First-principles data

Compound, Symmetry, System, Functional, Remark, Result
PbSe, -, two-dimensional crystal, MACE-MPA-0 (machine-learned potential), -, lowest optical phonon at the zone centre (negative if imaginary) 32.39 cm⁻¹
MoNbN2, #8, (001)-plane biaxial strain: +1%, PBEsol, -, calculated band gap 0.00 eV
V4CN3, #221, -, PET-OMat-S (machine-learned potential), without LO-TO splitting, top optical phonon 609 cm-1
WCuSr2O6, #87, uniaxially strained by -1.5% along [100], PBE, -, net moment 0.09 μB/atom
MnGa2O4, Fd-3m, -, SevenNet-l3i5 (machine-learned potential), not the ground state, shear modulus (Hill average) 50.12 GPa; Young's modulus (Hill average) 136.6 GPa; elastic constant C11 203.5 GPa; elastic constant C12 147.8 GPa; elastic constant C44 74.24 GPa; Poisson's ratio (Hill average) 0.363
SnTi2Ca3O9, #6, using the Pb3Ti2SnO9 cell parameters, PBE0, -, calculated band gap 4.80 eV
fcc Ca, -, -, LDA, -, density of states within about 0.2 eV of the Fermi level 1.287 states/eV per atom
Al2Ta3Ti3C4, #164, +3% [1-100]/[0001] shear strain, r²SCAN, -, density of states within about 0.4 eV of the Fermi level 0.293 states/eV per atom